Computed values

r²SCAN run on NaLi2Bi (Fm-3m, cubic) finished: average volume per atom = 21 Å^3/atom
PBE, from the optical spectrum run on Y2Zn2Al (Immm, orthorhombic), wavelength: 300, thickness: 10 finished: intraband plasma frequency = 3.93 eV
r2SCAN+rVV10 run on LaSiI (P-3m1, trigonal) finished: average volume per atom = 30 Å^3/atom
HSE run on ScSn2SbO8 (P2, monoclinic) finished: calculated electronic band gap = 3.8 eV
r2SCAN+D3 run on α-BeCl2 (Ibam, orthorhombic) finished: net magnetization = 0.0 μB per atom
r²SCAN run on NaZr2N3 (Immm, orthorhombic) finished: net magnetization = 0.0 μB per atom
phonons alone in r2SCAN, at 300 K run on CaPdAl (Cmcm, orthorhombic) finished: r2SCAN electron mean free path at 300 K = 9.9 nm
r²SCAN run on VWO5(OH) (P1, triclinic) finished: calculated electronic band gap = 2.3 eV
r²SCAN run on Sc2Re2C3 (C2/m, monoclinic) finished: average volume per atom = 13 Å^3/atom
r2SCAN+rVV10 run on Na2CdCl4 (Pbam, orthorhombic) finished: density = 3.10 g/cm³, energy above the convex hull of competing phases = 3 meV per atom, cohesive energy E_c = 3.10 eV/atom
r2SCAN+rVV10 run on CsBi(IO3)4 (Cc) finished: calculated E_g^dir = 3.59 eV
r2SCAN+rVV10 run on Rb3Tl2Cl5 (P4/mmm) finished: net magnetization = 0.0 μB per atom
r2SCAN+rVV10 run on Be2AlF7 (P63/m, hexagonal) finished: density = 2.43 g/cm³, energy above the convex hull of competing phases = 16 meV per atom, cohesive energy E_c = 5.43 eV/atom
r²SCAN run on Rb3AsSe4 (R3c, rhombohedral) finished: calculated E_g^dir = 1.63 eV
r2SCAN+rVV10, averaged at 300 K run on CsSnI2Cl (Pmc21, orthorhombic) finished: average hole effective mass = 0.15 mₑ
DD-r2SCANH with spin-orbit coupling run on Ba2HOI (Cmme) finished: lowest direct band-to-band transition energy minus band gap in DD-r2SCANH = 0.22 eV
r²SCAN run on Tl2SiCl6 (Fm-3m), temperature: 600, doping: 21 finished: peak thermoelectric power factor (PF) for electrons along the most favorable axis at 600 K with a constant relaxation time of 10 fs = 7.8 μW/(cm K²), hole transport effective mass at 600 K and a carrier density of 10²¹ cm⁻³ = 1.32 mₑ, hole complexity factor at 600 K and p = 10²¹ cm⁻³ = 2.4, (S²σ)_max for hole doping along the highest-PF axis (CRTA, τ = 10 fs, T = 600 K) = 33.6 μW/(cm K²)
r2SCAN+rVV10 run on LaBrCl (P4/nmm, tetragonal) finished: net magnetization = 0.0 μB per atom
r²SCAN run on Na2Nb2O5F2 (I41md, tetragonal) finished: average volume per atom = 13 Å^3/atom
r2SCAN+rVV10, from the Fermi surface run on Li2RhIr (Pnma, orthorhombic) finished: average plasma frequency = 7.24 eV
r2SCAN+rVV10 run on CuMg2I5 (Cmcm) finished: DOS effective mass of electrons m_de = 1.24 mₑ, effective electron mass m_n* in the direction of lowest mass = 0.52 mₑ, m*_e along the heaviest axis = 0.76 mₑ, energy of the next band above the CBM at the same k-point, relative to the CBM = 0.35 eV, valence-band DOS effective mass = 5.02 mₑ, hole effective mass in the lightest direction = 0.55 mₑ
r²SCAN run on Cs12Zr6AsF33 (P1, triclinic) finished: static relative permittivity = 10
r²SCAN run on Lu8Os3O12F24 (P-4m2, tetragonal) finished: net magnetization = 0.0 μB per atom
HSE run on ThP2S6 (P42/m, tetragonal) finished: calculated E_g^dir = 3.65 eV